{"compound": "gaseous NbH3Cp2", "system": "N₂ bath gas at 100 Pa, reactant at 10 Pa", "method": "unimolecular rate theory on CCSD(T)//PBE0-D3(BJ)", "remark": "the same calculation in ωB97M-V missed its lab check on main-group rates; the fastest channel needs a change of spin, so may be far slower", "log k upper limit (base 10, k in s⁻¹) for total one-step unimolecular decomposition at 100 °C": 3.8, "log k upper limit (base 10, k in s⁻¹) for total one-step unimolecular decomposition at 200 °C": 5.7, "log k upper limit (base 10, k in s⁻¹) for total one-step unimolecular decomposition at 300 °C": 6.4, "log k upper limit (base 10, k in s⁻¹) for total one-step unimolecular decomposition at 400 °C": 6.7}
{"compound": "gaseous CH3NHCH2CH2N(CH3)CH3", "system": "N₂ bath gas at 100 Pa, reactant at 10 Pa", "method": "unimolecular rate theory on ωB97M(2)//PBE0-D3(BJ)", "remark": "the same calculation in ωB97M-V missed its lab check on main-group rates", "log k upper limit (base 10, k in s⁻¹) for total one-step unimolecular decomposition at 100 °C": -22.1, "log k upper limit (base 10, k in s⁻¹) for total one-step unimolecular decomposition at 200 °C": -13.0, "log k upper limit (base 10, k in s⁻¹) for total one-step unimolecular decomposition at 300 °C": -7.1, "log k upper limit (base 10, k in s⁻¹) for total one-step unimolecular decomposition at 400 °C": -2.9, "temperature at which the maximum estimate of the total one-step unimolecular dissociation rate reaches 0.01 s⁻¹ [°C]": 425}
{"compound": "gaseous PhMe", "system": "10 Pa in 100 Pa of N2", "method": "unimolecular rate theory on ωB97M-V//PBE0-D3(BJ)", "remark": "this method missed its lab check on main-group rates; faster routes may be missing", "log k upper limit (base 10, k in s⁻¹) for total one-step unimolecular decomposition at 100 °C": -36.7, "log k upper limit (base 10, k in s⁻¹) for total one-step unimolecular decomposition at 200 °C": -25.5, "log k upper limit (base 10, k in s⁻¹) for total one-step unimolecular decomposition at 300 °C": -18.2, "log k upper limit (base 10, k in s⁻¹) for total one-step unimolecular decomposition at 400 °C": -13.0, "temperature at which the maximum estimate of the total one-step unimolecular dissociation rate reaches 0.01 s⁻¹ [°C]": 790}
{"compound": "gaseous WF5", "system": "N₂ bath gas at 100 Pa, reactant at 10 Pa", "method": "unimolecular rate theory on ωB97M(2)//PBE0-D3(BJ)", "remark": "the same calculation in ωB97M-V missed its lab check on main-group rates", "log k upper limit (base 10, k in s⁻¹) for total one-step unimolecular decomposition at 100 °C": -45.4, "log k upper limit (base 10, k in s⁻¹) for total one-step unimolecular decomposition at 200 °C": -32.4, "log k upper limit (base 10, k in s⁻¹) for total one-step unimolecular decomposition at 300 °C": -23.9, "log k upper limit (base 10, k in s⁻¹) for total one-step unimolecular decomposition at 400 °C": -18.0}